{"compound": "amorphous InGaZnO4", "system": "Zn atom (neighbours O at 1.91, 1.98, 2.08 and 2.24 Å; H at 1.79 Å; nearest metal In at 3.08 Å; 1.79 Å from the defect) at interstitial H (charge -1; as H on metal; nearest metals Zn at 1.8 Å, In at 2.0 Å, Ga at 2.8 Å, Ga at 3.1 Å and In at 3.2 Å)", "method": "HSE06 on r2SCAN geometries", "remark": "such values missed their lab check; a learned potential made the glass; usually not the lowest form at this charge", "quadrupole coupling C_Q of ⁶⁷Zn [MHz]": -22.9, "field-gradient asymmetry η": 0.75}